DFT results

| Compound | Symmetry | System | Method | Remark | Result | experimental value |
|---|---|---|---|---|---|---|
| orthorhombic chromium diiodide | - | ultrathin sheet, 2 layers | PET-OMat-S+D3(BJ) (machine-learned potential) | - | energy of cleavage 0.27 J/m^2 | - |
| HfZrN2 (hafnium zirconium nitride) | Pmmn, no. 59 | (0 0 1) slab, 5.5 Å film | DFT (r2SCAN) | doubtful: it includes the strain energy of another functional's geometry | surface energy per unit area 2.07 J/m^2 | - |
| ZrSnSe4 (zirconium tin selenide) | P2/m, no. 10 | Bi_Sn center, 1 in 4 | DFT (r2SCAN) | doubtful | density of states within about 0.4 eV of the Fermi energy 0.213 states/eV per atom | - |
| CdZnO2 (cadmium zinc oxide) | P3m1, no. 156 | - | HSE06+D3(BJ) | - | calculated band gap 1.49 eV | - |
| TiO2 | Pnma | (001) surface, 9.0 Å film | LDA+U | doubtful: it includes the strain energy of another functional's geometry | surface energy per unit area 1.00 J/m^2 | TiO2 (rutile, P42/mnm): mean surface energy 2.2 J/m² (calorimetry) |
| gallium orthophosphate (GaPO4) | I-4, no. 82 | (1 0 0) slab, 10.0 Å film | HSE06@PBE | - | ionization potential 9.79 eV | - |
| anti-Th3P4-type La4Sb3 | - | - | DFT-PBEsol | - | density of states within about 0.4 eV of the Fermi energy 0.908 states/eV per atom | - |
| PbF2 | P41212 | (001) surface, 10.0 Å film | r2SCAN+D3(BJ) | - | ionization potential 6.65 eV | - |
| InSbTe3 | R3m, no. 160 | ultrathin sheet, 1 layer | PBE+D4 | doubtful | electron affinity (EA) 4.50 eV | - |
| PtPdSi2 (platinum palladium silicide) | Pmc21, no. 26 | (0 1 0) slab, 12.1 Å film | DFT-PBE | - | work function φ 4.76 eV | - |
| BaTaNb2O6 (barium tantalum niobium oxide) | Amm2, no. 38 | neutral V_Nb center, 30-atom cell | DFT-PBE | - | density of states within about 0.4 eV of the Fermi energy 0.202 states/eV per atom | - |
| hexagonal molybdenum disilicide | - | neutral Li_i center, 27-atom cell | DFT-PBE | - | calculated gap between the highest occupied and lowest unoccupied levels 0.000 eV | - |
| Si2CO6 | C2, no. 5 | Sb_Si center, 25% Sb | DFT-PBEsol | - | M_tot per cell 1 Bohr magnetons; maximum spin magnetic moment on a single atom 0.164 Bohr magnetons | - |
| CrGaS2Br2 | Pmm2 | sheet, 1 layer | DFT (LDA) | - | energy of cleavage 0.16 J/m^2 | - |
| Ta3WN4 (tantalum tungsten nitride) | P-6m2, no. 187 | - | PET-OMAD-S (machine-learned potential) | - | compression modulus 330 GPa | - |
| NbVO5 | Pmn21 | (100) surface, 3.7 Å film | LAK | doubtful: it includes the strain energy of another functional's geometry | surface energy per unit area 0.63 J/m^2 | - |
| φ-In2Ag(1 0 1) slab | - | 13.4 Å film | DFT-PBEsol | doubtful: it includes the strain energy of another functional's geometry | surface energy per unit area 0.63 J/m^2 | - |
| Mg2CdZnS4 | P3m1 | (11-20) surface, 6.0 Å film | DFT-PBE | - | mean nearest-neighbour (NN) spacing 2.383 Å; separation of the film's two opposite outermost atomic planes 4.546 Å; minimum interatomic distance 2.260 Å | - |
| PdNi3 intermetallic | Pmmm, no. 47 | (1 1 0) slab, 4.1 Å film | DFT-PBEsol | - | density of states within about 0.2 eV of the Fermi energy 1.912 states/eV per atom; spin polarization near EF -78.23 %; maximum spin magnetic moment on a single atom 0.756 Bohr magnetons | - |
| Sn2Si4C5Ge | P3m1 | neutral C vacancy (site 2 of 5), 36-atom cell, from the pure elements | PET-OMat-S (machine-learned potential) | - | formation energy E_f 3.81 eV | - |
| Fe3NiB2 (iron nickel boride) | Fmm2, no. 42 | - | DFT-PBEsol | - | density of states within about 0.2 eV of the Fermi energy 0.747 states/eV per atom; spin polarization near EF -17.59 %; maximum spin magnetic moment on a single atom 1.974 Bohr magnetons | - |
| Ni3Cl5Br | Cm, no. 8 | ultrathin sheet, 1 layer | vdW-DF2 | - | maximum spin magnetic moment on a single atom 1.444 Bohr magnetons | - |
| GeSc2SeTe3(1 0 0) slab | Imm2, no. 44 | 14.3 Å film | DFT-PBE | doubtful: it includes the strain energy of another functional's geometry | surface energy per unit area 0.16 J/m^2 | - |
| α-quartz germania | - | - | DFT-PBEsol | - | density 4.252 g cm⁻³; mean nearest-neighbour (NN) spacing 1.752 Å; a-axis length 4.987 Å; c 5.691 Å; mean nearest-neighbour (NN) distance of germanium for a coordination number of 4 1.755 Å | density 4.28 g/cm³ (hexagonal quartz-like), a = 4.986, c = 5.647 Å (hexagonal) |
| VSnS4 | P2/m | - | DFT (LDA) | doubtful: it includes the strain energy of another functional's geometry | ΔHf -0.75 eV per atom | - |
| TiCo6Si6 (titanium cobalt silicide) | P6/mmm, no. 191 | - | PET-OMat-S (machine-learned potential) | - | average volume per atom 11.7 Å³/atom | - |
| PtCu2Al2 | - | (001) film, about 13 Å thick ({110} on the underlying tetragonal axes), with Ag for the outermost Cu | DFT-PBE | - | density of states within about 0.2 eV of the Fermi energy 0.318 states/eV per atom | - |
| In3P2As(11-20) slab | P3m1, no. 156 | 10.5 Å film | DFT-PBEsol | - | mean nearest-neighbour (NN) spacing 2.545 Å; separation of the film's two opposite outermost atomic planes 9.147 Å; minimum interatomic distance 2.506 Å | - |
| yttrium orthovanadate (YVO4) | I41/amd, no. 141 | (1 1 0) slab, 7.5 Å film | LDA+U | - | electron affinity (EA) 4.75 eV | - |
| 15R-SiC | R3m | N substituting for C (site 1 of 5), 1 in 20 | PBE+D4 | - | calculated largest Eg near the Fermi energy 1.467 eV; calculated gap between the highest occupied and lowest unoccupied levels 0.000 eV | undoped SiC (15R, R3m): band gap 2.99 eV |
| TiMg2GeO6 | R3, no. 146 | neutral Ti_Ge center, 40-atom cell, from the pure elements | DFT-PBEsol | - | formation energy E_f -4.26 eV | - |
| AlGaIn2P2As2 | Pm, no. 6 | - | PBE+D3 | doubtful: it includes the strain energy of another functional's geometry | energy relative to the composition-weighted average of Ga3AlP2As2 and In3AlP2As2 in their Pm forms 4.520 meV atom⁻¹ | - |